Calculated properties

cubic Mg4 O16 S1 Te3 in P-43m was studied in PBEsol, where its electron effective mass equals 0.77 electron masses.